According to r²SCAN, ScAsS$_3$ (P2$_1$/m) has a density of 3.22 g/cm³, an energy above competing phases of 55 meV/atom and a cohesive energy of 4.26 eV/atom.
At the r²SCAN level, Cu$_3$GeO$_4$ (R3m) shows a density of 5.82 g/cm³, an energy above competing phases of 108 meV/atom, a cohesive energy of 4.33 eV/atom and a states at Fermi level of 0.24 per eV per atom.
At the r²SCAN level, AcTiO$_3$ (Pnma) shows a density of 8.31 g/cm³, an energy above competing phases of -28 meV/atom, a cohesive energy of 6.86 eV/atom and a states at Fermi level of 0.24 per eV per atom.
According to r²SCAN, MgNb$_6$O$_{16}$ (Pm) has a density of 5.12 g/cm³, an energy above competing phases of 57 meV/atom and a cohesive energy of 6.58 eV/atom.
According to r²SCAN, KNa$_5$(O$_2$)$_3$ (Amm2) has a density of 2.64 g/cm³, an energy above competing phases of 24 meV/atom and a cohesive energy of 3.11 eV/atom.
At the r2SCAN+rVV10 level, YAlB$_4$ (Pbam) shows a density of 4.34 g/cm³, an energy above competing phases of 7 meV/atom, a cohesive energy of 6.10 eV/atom and a states at Fermi level of 0.12 per eV per atom.
According to r2SCAN+rVV10, AlTa$_2$O$_6$ (P4$_2$/mnm) has a density of 8.41 g/cm³, an energy above competing phases of 35 meV/atom and a cohesive energy of 7.29 eV/atom.
At the r2SCAN+rVV10 level, 1T-SiTe2 (P-3m1) shows a density of 5.62 g/cm³, an energy above competing phases of 121 meV/atom, a cohesive energy of 3.24 eV/atom and a states at Fermi level of 0.489 per eV per atom. Experiment gives SiTe2 (phase not stated) a density of 4.39 g/cm³.
According to r2SCAN+U, paramontroseite vanadium dioxide has a density of 4.27 g/cm³ and an energy above competing phases of 55 meV/atom. As measured, it has a density of 4 g/cm³ (paramontroseite, orthorhombic).
At the r2SCAN+U level, AlV$_3$O$_9$ (C2/c) shows a density of 2.84 g/cm³ and an energy above competing phases of 7 meV/atom.
At the r²SCAN level, Ba$_2$PtSi (Cmcm) shows a density of 7.38 g/cm³, an energy above competing phases of 150 meV/atom, a cohesive energy of 4.29 eV/atom and a states at Fermi level of 0.17 per eV per atom.
At the r²SCAN level, Fe$_6$Ga$_2$GeAsTe$_6$ (P3m1) shows a density of 6.23 g/cm³, an energy above competing phases of 53 meV/atom, a cohesive energy of 3.53 eV/atom and a states at Fermi level of 0.34 per eV per atom.
At the r²SCAN level, Sr$_3$Mg$_2$CdZn$_3$Sb$_6$ (P3m1) shows a density of 5.18 g/cm³, an energy above competing phases of 13 meV/atom and a cohesive energy of 2.68 eV/atom.
According to r²SCAN, Mg4CuAg3Sb4 (I-4c2) has a density of 6.19 g/cm³, an energy above competing phases of 40 meV/atom and a cohesive energy of 2.72 eV/atom.
According to r²SCAN, LiNiF$_3$ (R$\bar{3}$c) has a density of 3.95 g/cm³, an energy above competing phases of 28 meV/atom and a cohesive energy of 4.37 eV/atom.
According to r²SCAN, ZnHfN$_2$ (Pna2$_1$) has a density of 8.44 g/cm³, an energy above competing phases of 56 meV/atom and a cohesive energy of 5.47 eV/atom.
At the r2SCAN+rVV10 level, Ga$_6$Sn$_2$GeSe$_9$ (P31m) shows a density of 5.01 g/cm³, an energy above competing phases of 58 meV/atom and a cohesive energy of 3.52 eV/atom.
According to r²SCAN, Zn$_8$(NH$_2$)$_8$ClF$_7$ (P1) has a density of 2.76 g/cm³, an energy above competing phases of 32 meV/atom and a cohesive energy of 3.34 eV/atom.
At the r2SCAN+rVV10 level, Bi4Sn3Te4 (R-3m) shows a density of 7.79 g/cm³, an energy above competing phases of 28 meV/atom, a cohesive energy of 2.95 eV/atom and a states at Fermi level of 0.54 per eV per atom.
At the optB86b-vdW level, Ba4InO (Cmcm) shows a density of 5.23 g/cm³, an energy above competing phases of 57 meV/atom and a states at Fermi level of 0.40 per eV per atom.
At the r²SCAN level, Ca$_4$Gd$_4$Ti$_4$Ta$_3$NbO$_{28}$ (P2/m) shows a density of 6.29 g/cm³, an energy above competing phases of 10 meV/atom and a cohesive energy of 6.94 eV/atom.
According to r2SCAN+rVV10, CdWN$_2$ (P6$_3$mc) (no spin) has a density of 11.34 g/cm³, a cohesive energy of 5.07 eV/atom and a states at Fermi level of 0.136 per eV per atom.
At the r2SCAN+rVV10 level, Ag$_3$Ge$_5$P$_6$ (I$\bar{4}$3m) shows a density of 5.29 g/cm³, an energy above competing phases of -16 meV/atom and a cohesive energy of 3.70 eV/atom.
According to r²SCAN, Ti$_2$MoCu (P4/nmm) has a density of 7.00 g/cm³, an energy above competing phases of 23 meV/atom, a cohesive energy of 4.84 eV/atom and a states at Fermi level of 0.90 per eV per atom.
At the r²SCAN level, Sc$_3$ON (R$\bar{3}$) shows a density of 3.99 g/cm³, an energy above competing phases of 190 meV/atom, a cohesive energy of 5.97 eV/atom and a states at Fermi level of 0.55 per eV per atom.
At the r2SCAN+U level, KPb2MgZnV3O12 (Ibca) shows a density of 5.56 g/cm³ and an energy above competing phases of 7 meV/atom.
At the r²SCAN level, scandium aluminate (P6$_3$cm) shows a density of 3.89 g/cm³, an energy above competing phases of 12 meV/atom and a cohesive energy of 6.80 eV/atom. As measured, ScAlO3 (perovskite, Pnma) has a density of 4.28 g/cm³.
At the GGA-PBEsol level, CsPt$_2$SnGe (I4mm) shows a density of 9.19 g/cm³, an energy above competing phases of 41 meV/atom and a states at Fermi level of 0.34 per eV per atom.
At the r²SCAN level, strontium chromate (P2$_1$/c) shows a density of 3.94 g/cm³, an energy above competing phases of -164 meV/atom and a cohesive energy of 5.33 eV/atom. In the lab, it shows a density of 3.9 g/cm³ (monoclinic, 288 K).
At the r2SCAN+rVV10 level, Cs$_3$InSb$_2$ (C2/m) shows a density of 4.77 g/cm³, an energy above competing phases of -6 meV/atom and a cohesive energy of 2.37 eV/atom.
According to r²SCAN, Ca$_4$RuSi (P4/nmm) has a density of 2.51 g/cm³ and a cohesive energy of 3.56 eV/atom.
At the r2SCAN+rVV10 level, BiScO$_4$ (Cmmm) shows a density of 6.89 g/cm³, an energy above competing phases of 20 meV/atom and a cohesive energy of 5.23 eV/atom.